We ran PBEsol ΔSCF on r²SCAN geometries on B on Ga's site next to interstitial N in wurtzite GaN in P63mc (charge +3, atom: Ga with 4 N at 1.90 to 2.45 Å, 3.3 Å from the defect) (remark: such values missed their lab check, which had only other elements) and found that its core-level Ga 2p binding-energy shift (relative to the perfect crystal) is 1.52 eV. We ran HSE06 ΔSCF on a Ga atom (bonded to 4 N at 1.93 to 2.01 Å; 2.0 Å from the defect's centre; 1.5 Å into the GaN from the interface at the N face (000-1) of GaN) at an N dangling bond (backed by three Ga) (charge +1; 0.9 Å into the GaN from the interface at the N face (000-1) of GaN) in a stack of HfO2 layer on the (0001) surface of GaN (remark: atoms' shifts narrowly missed their lab check; one small model of the interface; the defect has rebonded away from its first site) and found that its core-level Ga 2p binding-energy shift (relative to the mean line inside the GaN without the defect) is 0.10 eV. We ran HSE06 ΔSCF on r²SCAN geometries on the nearest metal to an H on metal at an O vacancy holding two H (charge +2) in amorphous In-Ga-Zn oxide (In:Ga:Zn = 2:3:1) (remark: not checked against measurements; a learned potential made the glass; without the cell's charged background, about 0.2 eV higher per unit of positive charge; some sites include a lasting rearrangement of the glass) and found that its core-level Ga 2p binding-energy shift (relative to its element's mean in the defect-free film, mean over 8 sites where that is Ga) is 0.20 eV, its core-level Ga 2p binding-energy shift (relative to its element's mean in the defect-free film, lowest of 8 sites where that is Ga) is -0.17 eV and its core-level Ga 2p binding-energy shift (relative to its element's mean in the defect-free film, highest of 8 sites where that is Ga) is 0.59 eV. We ran r²SCAN ΔSCF on a Ga atom (neighbours O at 1.89, 1.94, 1.97 and 2.04 Å; H at 1.58 Å; nearest metal Ga at 2.96 Å; 1.58 Å from the defect) at interstitial H (charge -1; as H on metal; nearest metals Ga at 1.6 Å, Ga at 1.9 Å, Ga at 2.6 Å, Ga at 2.9 Å and Ga at 3.0 Å) in amorphous In-Ga mixed oxide with a molar In-to-Ga ratio of 1:5 (remark: not checked against measurements; a learned potential made the glass; usually not the lowest form at this charge; without the cell's charged background, about 0.2 eV higher per unit of positive charge) and found that its core-level Ga 2p binding-energy shift (relative to its element's mean in the defect-free film) is 0.02 eV. We ran HSE06 ΔSCF on r²SCAN geometries on a Ga atom (with a share of the trapped electrons; neighbours O at 1.86, 1.91 and 2.05 Å; nearest metal Zn at 2.39 Å; 3.89 Å from the defect) at an O vacancy holding one H (charge -1; as H on metal; the missing O was bonded to 1 In, 1 Ga and 2 Zn; nearest metals Zn at 1.9 Å, Zn at 2.0 Å, Ga at 2.2 Å, In at 2.2 Å and Ga at 3.4 Å) in amorphous multicomponent oxide with In, Ga and Zn cations in a mole ratio of 1:4:1 (remark: not checked against measurements; a learned potential made the glass; metals trap two of the electrons, and in HSE06 such forms are almost never as stable as charge +1; includes a lasting rearrangement of the glass; without the cell's charged background, about 0.2 eV higher per unit of positive charge) and found that its core-level Ga 2p binding-energy shift (relative to its element's mean in the defect-free film) is -0.54 eV. When a Ga atom (with a share of the trapped electrons; neighbours O at 1.89, 1.91 and 1.95 Å; nearest metal In at 2.66 Å; 1.62 Å from the defect) at an O vacancy holding one H (charge -1; as H on metal; the missing O was bonded to 3 In and 1 Ga; nearest metals Ga at 1.6 Å, In at 1.8 Å, In at 2.3 Å, In at 2.7 Å and In at 3.4 Å) in amorphous multicomponent oxide with In, Ga and Zn cations in a mole ratio of 3:1:1 is calculated with HSE06 ΔSCF on r²SCAN geometries (remark: not checked against measurements; a learned potential made the glass; metals trap two of the electrons, and in HSE06 such forms are almost never as stable as charge +1; without the cell's charged background, about 0.2 eV higher per unit of positive charge), the core-level Ga 2p binding-energy shift (relative to its element's mean in the defect-free film) is -0.27 eV. When a defect pair of the Ga vacancy and a N atom occupying a P lattice site in zinc-blende gallium monophosphide (charge -3, atom: Ga with 1 N at 1.91 Å and 3 P at 2.42 Å, 1.9 Å from the defect) is calculated with HSE06 ΔSCF on r²SCAN geometries (remark: such values missed their lab check, which had only other elements; one k-point can split like atoms by about 0.3 eV), the core-level Ga 2p binding-energy shift (relative to the perfect crystal) is -0.89 eV. We ran PBEsol ΔSCF on HSE06 geometries on a Ga atom (bonded to 4 N at 1.86 to 2.00 Å; 1.9 Å from the defect's centre; 1.6 Å into the Al0.25Ga0.75N from the interface at the N face (000-1) of Al0.25Ga0.75N) at an N dangling bond (backed by three Ga) (charge -1; 1.0 Å into the Al0.25Ga0.75N from the interface at the N face (000-1) of Al0.25Ga0.75N) in a stack of Al2O3 on Al0.25Ga0.75N(0001) (remark: atoms' shifts narrowly missed their lab check; one small model of the interface; the glass has partly ordered) and found that its core-level Ga 2p binding-energy shift (relative to the mean line inside the Al0.25Ga0.75N without the defect) is -0.61 eV, its initial-state part of the Ga 2p shift (relative to the mean line inside the Al0.25Ga0.75N without the defect) is -0.65 eV and its final-state (screening) part of the Ga 2p shift (relative to the mean line inside the Al0.25Ga0.75N without the defect) is 0.04 eV. We ran LAK ΔSCF on r²SCAN geometries on a Ga atom (with a share of the trapped electrons; neighbours O at 1.95, 1.97 and 2.05 Å; nearest metal Ga at 2.46 Å; 1.43 Å from the defect) at an O vacancy (charge 0; the missing O was bonded to 3 Ga; nearest metals Ga at 1.4 Å, Ga at 1.5 Å, Ga at 2.8 Å, Ga at 3.2 Å and Ga at 3.3 Å) in amorphous Ga2O3 (remark: not checked against measurements; a learned potential made the glass) and found that its core-level Ga 2p binding-energy shift (relative to its element's mean in the defect-free film) is 0.05 eV. We ran r²SCAN ΔSCF on a defect pair of the O vacancy and a Ga atom occupying a Ti lattice site in rutile (titanium(IV) oxide) (charge +1, atom: Ga with 5 O at 1.86 to 1.97 Å, part of the defect) (remark: such values missed their lab check, which had only other elements) and found that its core-level Ga 2p binding-energy shift (relative to Ga on Ti's site at charge -1) is 0.28 eV, its initial-state part of the Ga 2p shift (relative to Ga on Ti's site at charge -1) is 0.35 eV and its final-state (screening) part of the Ga 2p shift (relative to Ga on Ti's site at charge -1) is -0.07 eV. When a Ga atom (neighbours O at 1.83, 1.83, 1.83 and 1.93 Å; nearest metal Ga at 2.90 Å; 2.41 Å from the defect) at interstitial H (charge +1; as a hydroxyl; nearest metals Ga at 2.4 Å, Zn at 2.5 Å, Ga at 2.7 Å, Zn at 2.8 Å and In at 2.9 Å) in amorphous In-Ga-Zn oxide (In:Ga:Zn = 1:1:2) is calculated with HSE06 ΔSCF on r²SCAN geometries (remark: not checked against measurements; a learned potential made the glass; without the cell's charged background, about 0.2 eV higher per unit of positive charge), the core-level Ga 2p binding-energy shift (relative to its element's mean in the defect-free film) is 0.55 eV. When a Ga atom (neighbours O at 1.87, 1.89, 1.95 and 1.98 Å; H at 1.93 Å; nearest metal In at 3.03 Å; 1.93 Å from the defect) at an O vacancy with one H 2.6 Å away (charge -1; as H on metal; the missing O was bonded to 3 In and 1 Ga; the metals nearest to the vacant site are In at 1.7 Å, Ga at 2.2 Å, In at 2.2 Å, Ga at 2.5 Å and Ga at 3.5 Å) in amorphous In-Ga mixed oxide with a molar In-to-Ga ratio of 2:1 is calculated with LAK ΔSCF on r²SCAN geometries (remark: not checked against measurements; a learned potential made the glass; metals trap two of the electrons, and in HSE06 such forms are almost never as stable as charge +1; without the cell's charged background, about 0.2 eV higher per unit of positive charge), the core-level Ga 2p binding-energy shift (relative to its element's mean in the defect-free film) is 0.16 eV. When a Ga atom (bonded to 3 N at 1.91 to 1.94 Å and 1 Cl at 2.19 Å; bonded to the added Cl; 1.1 Å into the GaN from the interface at the Ga face (0001) of GaN) at a Ga dangling bond (backed by three N) with added Cl (charge 0; 0.1 Å into the GaN from the interface at the Ga face (0001) of GaN) in a stack of Al2SiO5 layer on the (0001) surface of GaN is calculated with PBEsol ΔSCF on HSE06 geometries (remark: atoms' shifts narrowly missed their lab check; one small model of the interface; includes a wider rearrangement of the stack), the core-level Ga 2p binding-energy shift (relative to the same atom without the defect) is 0.69 eV, the initial-state part of the Ga 2p shift (relative to the same atom without the defect) is 0.61 eV and the final-state (screening) part of the Ga 2p shift (relative to the same atom without the defect) is 0.08 eV. When a Ga atom (with a share of the trapped electrons; neighbours O at 1.84, 1.92 and 1.98 Å; nearest metal In at 2.86 Å; 1.84 Å from the defect) at an O vacancy holding one H (charge -1; as H on metal; the missing O was bonded to 2 In, 1 Ga and 1 Zn; nearest metals Ga at 1.8 Å, In at 2.1 Å, In at 2.2 Å, Zn at 2.2 Å and In at 3.5 Å) in amorphous multicomponent oxide with In, Ga and Zn cations in a mole ratio of 5:1:3 is calculated with LAK ΔSCF on r²SCAN geometries (remark: not checked against measurements; a learned potential made the glass; it may ionize in a larger cell; metals trap two of the electrons, and in HSE06 such forms are almost never as stable as charge +1; without the cell's charged background, about 0.2 eV higher per unit of positive charge), the core-level Ga 2p binding-energy shift (relative to its element's mean in the defect-free film) is -0.53 eV. We ran r²SCAN ΔSCF on a Ga atom (with a share of the trapped electrons; neighbours O at 1.87, 1.93 and 2.10 Å; H at 1.82 Å; nearest metal In at 2.77 Å; 1.59 Å from the defect) at an O vacancy holding one H (charge -1; as H on metal; the missing O was bonded to 2 In and 1 Ga; nearest metals Ga at 1.6 Å, In at 1.7 Å, In at 2.4 Å, Zn at 3.3 Å and Zn at 3.7 Å) in amorphous In-Ga-Zn oxide (In:Ga:Zn = 5:1:6) (remark: not checked against measurements; a learned potential made the glass; it may ionize in a larger cell; metals trap two of the electrons, and in HSE06 such forms are almost never as stable as charge +1; without the cell's charged background, about 0.2 eV higher per unit of positive charge) and found that its core-level Ga 2p binding-energy shift (relative to its element's mean in the defect-free film) is -0.48 eV. When a Ga atom (with a share of the trapped electrons; neighbours O at 1.89, 1.92 and 1.96 Å; nearest metal Zn at 2.56 Å; 1.62 Å from the defect) at an O vacancy (charge 0; the missing O was bonded to 1 Ga and 2 Zn; nearest metals Zn at 1.3 Å, Ga at 1.6 Å, Ga at 2.8 Å, Zn at 2.9 Å and Zn at 3.4 Å) in amorphous multicomponent oxide with In, Ga and Zn cations in a mole ratio of 1:3:6 is calculated with LAK ΔSCF on r²SCAN geometries (remark: not checked against measurements; a learned potential made the glass), the core-level Ga 2p binding-energy shift (relative to its element's mean in the defect-free film) is -0.54 eV.